DFT results

Nb6Fe7 (R-3m) was studied in DFT (PBE), where its average DOS within approximately ±0.4 eV of the Fermi level equals 1.121 states/eV per atom, its spin polarization near EF equals -5.81 % and its largest single-site spin moment (m_max) equals 1.413 Bohr magnetons.
Within revTPSS, Si substituting for Ge in YAl2Ge2 (P-3m1) (1 in 12) is found to have an average DOS within approximately ±0.4 eV of the Fermi level of 0.306 states/eV per atom.
TiPtNiAl3 (Amm2) was studied in DFT (PBE), where its average DOS within approximately ±0.4 eV of the Fermi level equals 0.531 states/eV per atom.
A neutral H vacancy (next to 2 In) in BiInH6 (P4/mmm) (32-atom cell) was studied in DFT (PBEsol), where its average DOS within approximately ±0.4 eV of the Fermi level equals 0.110 states/eV per atom.
An As(Te) center (next to 3 Ta) in TaW3S6Te2 (P3m1) (1 in 6) was studied in PBE+D3(BJ), where its average DOS within approximately ±0.4 eV of the Fermi level equals 0.244 states/eV per atom.
Within r2SCAN meta-GGA, a Mn(Cu) center (next to 2 Ag, 6 Cu and 4 Pt) in PtAgCu2 (Pmm2) (12.5% Mn) is found to have an average DOS within approximately ±0.4 eV of the Fermi level of 0.324 states/eV per atom, a spin polarization near EF of 1.59 %, a net spin magnetization integrated over the cell of 4.617 Bohr magnetons and a largest single-site spin moment (m_max) of 4.053 Bohr magnetons.
Within vdW-DF, AuCu3Sn4 (P2/m) is found to have an average DOS within approximately ±0.4 eV of the Fermi level of 0.363 states/eV per atom.
Within rSCAN, CuZnO2 (P3m1) is found to have an average DOS within approximately ±0.4 eV of the Fermi level of 0.757 states/eV per atom.
Within DFT (PBEsol), MgNiTe4 (P2_1/c) is found to have an average DOS within approximately ±0.4 eV of the Fermi level of 0.511 states/eV per atom.
Within DFT-LDA, Hf2ZrS5Te (P3m1) (remark: doubtful) is found to have an average DOS within approximately ±0.4 eV of the Fermi level of 0.152 states/eV per atom.
Within r2SCAN meta-GGA, ordered Ta0.5Nb0.5P (Cm) is found to have an average DOS within approximately ±0.4 eV of the Fermi level of 0.186 states/eV per atom.
Within DFT (PBEsol), a K(Cs) center in CsMn2P2 (I4/mmm) (1 in 5) is found to have an average DOS within approximately ±0.4 eV of the Fermi level of 0.675 states/eV per atom, a spin polarization near EF of -59.34 %, a net spin magnetization integrated over the cell of 17.56 Bohr magnetons and a largest single-site spin moment (m_max) of 1.668 Bohr magnetons.